LiNbO3-type LiTaO3, Pb replacing Ta (PbTa) by HSE06 hybrid DFT => distance from the Pb atom to its nearest neighbour, O (charge +3) 2.04 Å, displacement of the Pb atom from the lattice site (charge +3) 0.11 Å, distance from the Pb atom to its nearest neighbour, O (charge -1) 2.08 Å, displacement of the Pb atom from the lattice site (charge -1) 0.01 Å, distance from the Pb atom to its nearest neighbour, O (charge -3) 2.29 Å, displacement of the Pb atom from the lattice site (charge -3) 0.20 Å
rhombohedral perovskite LaAlO3, Pb replacing Al (PbAl) by HSE06 hybrid DFT => distance from the Pb atom to its nearest neighbour, O (charge +1) 2.06 Å, displacement of the Pb atom from the lattice site (charge +1) 0.00 Å, distance from the Pb atom to its nearest neighbour, O (charge -1) 2.22 Å, displacement of the Pb atom from the lattice site (charge -1) 0.36 Å